r2SCAN ΔSCF on r2SCAN+rVV10 geometries run on bare Ir(111), surface Ir atom (bonded to 9 Ir, and to Si of the adsorbate; level with the adsorbate-free surface's top heavy atom) beside intact adsorbed SiCl4, coverage 0.98 per nm² (remark: its lab check passed, but had no case like this; at best metastable, as a reacted form is lower) finished: Fermi-referenced Ir 4f7/2 XPS binding energy calibrated to a single measured peak = 60.52 eV, Ir 4f7/2 chemical shift referenced to the substrate's own Ir 4f7/2 line = -0.28 eV, Ir 4f7/2 initial-state shift vs. the substrate line = -0.51 eV, final-state term of ΔE_B(Ir 4f7/2) relative to the substrate peak = 0.23 eV